First-principles data

## amorphous In-Ga-Zn-O (In:Ga:Zn = 1:4:1), O atom (bonded to 1 In, 1 Ga and 1 Zn; 2.82 Å from the defect) at an O vacancy (charge 0; the missing O was bonded to 3 Ga; nearest metals Ga at 1.4 Å, Ga at 1.7 Å, Ga at 2.4 Å, Ga at 3.5 Å and In at 3.6 Å)
r²SCAN results
remark: not checked against measurements; a learned potential made the glass; with the core hole its sign may differ
initial-state O 1s binding energy relative to the average for oxygen in the defect-free film: -0.22 eV
initial-state chemical shift of the O 1s XPS binding energy from the same atom's defect-free value: 0.32 eV

## amorphous In-Ga-Zn-O (In:Ga:Zn = 4:1:1), O atom (bonded to 2 In and 1 Zn; 2.66 Å from the defect) at an O vacancy holding one H (charge -1; as H on metal; the missing O was bonded to 3 In; nearest metals In at 2.0 Å, In at 2.1 Å, In at 2.3 Å, In at 3.1 Å and In at 3.3 Å)
r²SCAN results
remark: not checked against measurements; a learned potential made the glass; metals trap two of the electrons, and in HSE06 such forms are almost never as stable as charge +1; includes a lasting rearrangement of the glass; without the cell's charged background, about 0.2 eV higher per unit of positive charge; with the core hole its sign may differ
initial-state O 1s binding energy relative to the average for oxygen in the defect-free film: -0.02 eV
initial-state chemical shift of the O 1s XPS binding energy from the same atom's defect-free value: 0.00 eV

## amorphous In-Ga-Zn-O (In:Ga:Zn = 2:3:1), O atom (bonded to 3 In and 1 Ga; 3.15 Å from the defect) at an O vacancy holding one H (charge +1; as H on metal; the missing O was bonded to 2 In and 2 Ga; nearest metals In at 2.1 Å, Ga at 2.2 Å, Ga at 2.4 Å, In at 2.5 Å and Zn at 2.9 Å)
r²SCAN results
remark: not checked against measurements; a learned potential made the glass; without the cell's charged background, about 0.2 eV higher per unit of positive charge; with the core hole its sign may differ
initial-state O 1s binding energy relative to the average for oxygen in the defect-free film: 0.24 eV
initial-state chemical shift of the O 1s XPS binding energy from the same atom's defect-free value: -0.04 eV

## amorphous gallium zinc oxide with an atomic Ga:Zn ratio of 1:1, O atom (bonded to 2 Ga and 1 Zn; 2.71 Å from the defect) at an O vacancy holding one H (charge -1; as H on metal; the missing O was bonded to 1 Ga and 3 Zn; nearest metals Zn at 1.7 Å, Zn at 1.9 Å, Ga at 2.2 Å, Zn at 2.6 Å and Ga at 3.2 Å)
r²SCAN results
remark: not checked against measurements; a learned potential made the glass; metals trap two of the electrons; without the cell's charged background, about 0.2 eV higher per unit of positive charge; with the core hole its sign may differ
initial-state O 1s binding energy relative to the average for oxygen in the defect-free film: -0.07 eV
initial-state chemical shift of the O 1s XPS binding energy from the same atom's defect-free value: -0.26 eV

## amorphous gallium zinc oxide with an atomic Ga:Zn ratio of 5:1, O atom (bonded to 3 Ga; 2.73 Å from the defect) at an O vacancy holding one H (charge +1; as H on metal; the missing O was bonded to 3 Ga; nearest metals Ga at 1.6 Å, Ga at 1.9 Å, Ga at 3.0 Å, Ga at 3.2 Å and Ga at 3.6 Å)
r²SCAN results
remark: not checked against measurements; a learned potential made the glass; includes a lasting rearrangement of the glass; without the cell's charged background, about 0.2 eV higher per unit of positive charge; with the core hole its sign may differ
initial-state O 1s binding energy relative to the average for oxygen in the defect-free film: 0.72 eV
initial-state chemical shift of the O 1s XPS binding energy from the same atom's defect-free value: 0.17 eV

## amorphous indium zinc oxide with an atomic In:Zn ratio of 2:1, O atom (bonded to 3 In and 1 Zn; 3.97 Å from the defect) at interstitial H (charge -1; as H on metal; nearest metals Zn at 1.8 Å, In at 1.9 Å, Zn at 2.3 Å, Zn at 2.9 Å and In at 3.5 Å)
r²SCAN results
remark: not checked against measurements; a learned potential made the glass; usually not the lowest form at this charge; without the cell's charged background, about 0.2 eV higher per unit of positive charge; with the core hole its sign may differ
initial-state O 1s binding energy relative to the average for oxygen in the defect-free film: -0.65 eV
initial-state chemical shift of the O 1s XPS binding energy from the same atom's defect-free value: -0.31 eV

## amorphous In-Zn oxide (In:Zn = 5:1), O atom (bonded to 4 In; 3.92 Å from the defect) at an O vacancy holding two H (charge +2; as one H on metal and a hydroxyl; the missing O was bonded to 2 In and 1 Zn; nearest metals Zn at 1.9 Å, In at 2.3 Å, In at 2.5 Å, Zn at 2.7 Å and In at 3.4 Å)
r²SCAN results
remark: not checked against measurements; a learned potential made the glass; without the cell's charged background, about 0.2 eV higher per unit of positive charge; with the core hole its sign may differ
initial-state O 1s binding energy relative to the average for oxygen in the defect-free film: 0.00 eV
initial-state chemical shift of the O 1s XPS binding energy from the same atom's defect-free value: -0.05 eV

## amorphous indium zinc oxide with an atomic In:Zn ratio of 1:5, O atom (bonded to 1 In and 3 Zn; 2.93 Å from the defect) at interstitial H (charge +1; as a hydroxyl; nearest metals Zn at 2.4 Å, Zn at 2.4 Å, Zn at 2.6 Å, Zn at 2.6 Å and In at 2.7 Å)
r²SCAN results
remark: not checked against measurements; a learned potential made the glass; without the cell's charged background, about 0.2 eV higher per unit of positive charge; with the core hole its sign may differ
initial-state O 1s binding energy relative to the average for oxygen in the defect-free film: 0.79 eV
initial-state chemical shift of the O 1s XPS binding energy from the same atom's defect-free value: 0.04 eV